MoWS₂Te₂ (P3m1), Te_{S}× (next to 3 Mo), 24-atom supercell, referenced to the pure elements / GGA-PBE (remark: doubtful: it includes the strain energy of another functional's geometry) / defect formation energy: 1.49 eV
RhPb₂ (I4/mcm), Vac_{Rh}×, rhodium-rich, 24 atoms/cell / SevenNet-l3i5 (machine-learned potential) / defect formation energy: 0.37 eV
A15 Zr₃Sn, Zr_{Sn}×, zirconium-rich, 32 atoms/cell / GGA-PBE (remark: doubtful: it includes the strain energy of another functional's geometry) / defect formation energy: -0.18 eV
SnSiO4 (P-421m), neutral Si vacancy, 24-atom cell, from the pure elements / SevenNet-0 (machine-learned potential) / defect formation energy: 12.97 eV